DFT results

Ba3Mg2Cu2As4 (P-3m1), +2% uniaxial strain along [11-20], other dimensions held by B1WC → calculated minimum direct band gap 1.237 eV
La6LuGaO (F-43m) by DFT-HSE06 (remark: doubtful: it includes the strain energy of another functional's geometry) → E<sub>f</sub> -0.7 eV atom⁻¹
WHf<sub>2</sub>Si<sub>2</sub>C<sub>5</sub> (R3m) by SG4 → DOS within ~0.2 eV of E<sub>F</sub> 0.258 states/eV per atom
Sn<sub>3</sub>Ge<sub>2</sub>Si (P3m1) by rMS-RPBEl (remark: doubtful: it includes the strain energy of another functional's geometry) → E<sub>f</sub> 0.1 eV atom⁻¹
intermetallic CoNi<sub>4</sub> (I4/m), strained +3% in shear between [110] and [001] by PBEsol+DMFT → largest local d moment surviving at long times in the paramagnet 1.261 μ_B, max. instantaneous d moment 1.744 μ_B, effective mass enhancement 2.586
ScPtAg2 (P4/mmm) by SevenNet-0 (machine-learned potential) → elastic constant C<sub>44</sub> 25.09 GPa, isotropic Poisson ratio (VRH) 0.388, isotropic aggregate V<sub>P</sub> 3.656 km/s, aggregate shear-wave velocity V<sub>S</sub> 1.563 km/s, elastic Debye temperature θ<sub>D</sub> 202.1 K
ordered Cd<sub>0.75</sub>Mg<sub>0.25</sub>Se<sub>0.625</sub>Te<sub>0.375</sub> (P3m1) by DFT-PBEsol → E<sub>f</sub> -0.6 eV atom⁻¹
intermetallic PtZn<sub>7</sub>Cd (Fmm2) by DFT-r2SCAN → crystal density 9.562 g/cm³, mean nearest-neighbor separation 2.660 Å, cell parameter a 3.859 Å, unit-cell edge length b 11.74 Å, lattice parameter c 11.73 Å, ⟨d<sub>NN</sub>⟩ (Cd site, 12-fold coordination) 2.812 Å
intermetallic RuPt<sub>2</sub>NiAl<sub>4</sub> (Cmmm), biaxially strained by +2% in the (010) plane by DFT-r2SCAN → maximum distance from Ru to its first-shell neighbors 3.132 Å, (010) out-of-plane strain -3.221 %
intermetallic Hf<sub>2</sub>RuNiBi<sub>2</sub> (I-42d) by LC-ωPBE → calculated minimum direct band gap 4.726 eV, shear modulus (VRH average) 84.19 GPa, isotropic Young's modulus in the Voigt–Reuss–Hill (VRH) scheme 215.0 GPa, elastic constant C<sub>11</sub> 279.0 GPa, elastic constant C<sub>12</sub> 101.5 GPa, elastic constant C<sub>13</sub> 102.6 GPa
SnMgSSe, two-dimensional (2D) nanosheet by DFT-PBEsol → calculated minimum direct band gap 1.715 eV
HfSnS<sub>3</sub>Se (Cm) by rev-vdW-DF2 → volume 24 Å3/atom